Calculated properties

When Li5Pd6Ge (Cmmm, no. 65) is calculated with r2SCAN, the imaginary part of the dielectric constant due to interband transitions at 3 eV is 8.6 and the imaginary part of the dielectric constant due to interband transitions at 5 eV is 4.0.

We ran r2SCAN on Ba2AgZn6Al (C2/m, no. 12) and found that its stiffness coefficient c46 is -7.5 GPa.

We ran r²SCAN+rVV10 on C4H24B2MgN4 (P21212, no. 18) and found that its E(VB) − E(VB−1) is 0.03 eV.

We ran r2SCAN on TiMn5Rh6 (Cmmm, no. 65) and found that its mean Bader charge on titanium atoms is 1.54 e, its mean Bader charge on manganese atoms is 0.79 e and its mean Bader charge on rhodium atoms is -0.92 e.

When BaMg2GaSi (I4mm, no. 107) is calculated with r2SCAN, the number of electrons in occupied 5p states per Ba atom is 6.0, the mean energy of the filled barium 5p states measured from the Fermi level is -13.58 eV, the number of electrons in occupied 4s states per Ga atom is 1.5, the mean energy of the filled gallium 4s states measured from the Fermi level is -6.22 eV, the number of electrons in occupied 4p states per Ga atom is 3.3 and the mean energy of the filled gallium 4p states measured from the Fermi level is -1.79 eV.

When La10Si8N3 (P-62m, no. 189) is calculated with r2SCAN, the intraband plasma frequency is 1.58 eV, the rms band velocity at the Fermi level is 2.79 ×10⁵ m/s, the product of resistivity and mean free path is 57.8 ×10⁻¹⁶ Ω m², the smallest intraband plasma frequency is 1.37 eV, the max. plasma freq. is 1.93 eV and the product of resistivity and electron mean free path along the most favourable axis is 40.1 ×10⁻¹⁶ Ω m².

When CrSeCl (P3m1, no. 156) is calculated with r²SCAN+rVV10, the conduction-band density-of-states effective mass is 3.3 m_e, the N_C (300 K) is 1.5e+20 cm⁻³, the energy difference from the first conduction band to the next with the same spin is 0.25 eV, the energy distance to the bottom of the conduction band of opposite spin is 0.56 eV, the hole mass is 2.9 m_e and the density of states effective mass of holes is 6.6 m_e.

We ran r2SCAN on NbMn4Al (F-43m, no. 216) and found that its stiffness coefficient c11 is 212 GPa, its stiffness coefficient c12 is 66.8 GPa and its stiffness coefficient c44 is 92.2 GPa.